{"formula": "initially bare GaAs(110), after adsorbing 4.4 F per nm²", "case": "1.35 nm² cell", "xc": "r2SCAN+rVV10", "remark": "a rebuilt layer, which a real surface needn't reach", "mean Bader charge (added F bonded to 2 Ga) [e]": -0.78, "mean F-Ga bond length (added F bonded to 2 Ga) [Å]": 1.934}
{"formula": "hydroxylated α-Al2O3(0001), with 15.3 bridging OH per nm²", "case": "O atom (in C3H7AlO; bonded to C and Al) of the adsorbed product of the step O-H* + O-AlMe(OiPr)* → (O)2Al(OiPr)* + CH4 (earlier: AlMe2(OiPr) monomer binds at O-H and loses Me as CH4), coverage 0.73 per nm²", "xc": "HSE06 ΔSCF on r2SCAN+rVV10 geometries", "remark": "not checked against measurements; the product may have lower forms", "core-level O 1s binding-energy shift (relative to O bonded to C and Al in gaseous AlMe2(OiPr)) [eV]": -2.01}
{"formula": "aqueous [Mg(C3H2O4)(OH)(H2O)3]⁻ ion", "case": "octahedral, singlet, ligand bound by 2 carboxyl O; ligand, in any protonation state: malonate", "xc": "B3LYP-D4/C-PCM with no outer waters", "shortest bond length from Mg to the ligand's carboxyl O [Å]": 2.029, "longest bond length from Mg to the ligand's carboxyl O [Å]": 2.042, "bond length from Mg to hydroxide [Å]": 2.002, "shortest bond length from Mg to water [Å]": 2.127, "longest bond length from Mg to water [Å]": 2.264}
{"formula": "Ca-Zr co-doped wurtzite AlN with 16.7% Ca and 16.7% Zr on the cation sites", "case": "(0001) film at 0% biaxial strain, one quasi-random Al32Ca8Zr8N48 cell, uniform polarization reversal through the layered hexagonal structure", "xc": "r2SCAN+rVV10", "remark": "not checked against measurements", "switching barrier [meV per formula unit]": 307.2, "energy of the reversed state relative to the start, with the dopants left in place [meV per formula unit]": -16.9, "spontaneous polarization (half the charge switched along c) [μC/cm²]": 111.1}
{"formula": "bare W(110) surface", "case": "band of the Mo-F stretch of F bonded to Mo and W (mixed with the W-F stretch of F bonded to Mo and W; 2 modes per cell) at the reacting site after the step MoF6 → MoF5* + F*, 1.1 nm² cell", "xc": "r2SCAN+rVV10", "remark": "such values missed their lab check in r2SCAN+rVV10; the product may have lower forms", "harmonic wavenumber (intensity-weighted mean) [cm-1]": 473}
{"formula": "tetragonal (P42/nmc) HfO2 co-doped with 3.12 at.% Ba and 3.12 at.% W (cation basis)", "case": "stress-free, one quasi-random Hf30BaWO64 cell", "xc": "r2SCAN+rVV10", "remark": "not checked against measurements; the tetragonal cell is distorted, and is tetragonal only on average", "computed band gap (counting any defect levels) [eV]": 3.2}
{"formula": "reaction Ti(CH3CH(CH3)O)* → TiO* + CH3CHCH3* on N/Ti-terminated TiN(100)", "xc": "optB88-vdW//rev-vdW-DF2", "remark": "this method puts whole depositions too far uphill", "reaction energy (each species adsorbed separately) [eV]": -0.73}
{"formula": "palladium silicide", "sg": "P-62m, no. 189", "case": "osmium incorporated on the silicon sublattice, the lowest of the inequivalent sites", "xc": "r²SCAN", "remark": "not checked against measurements", "solution energy (against bulk Os and bulk Si) [eV]": 4.17}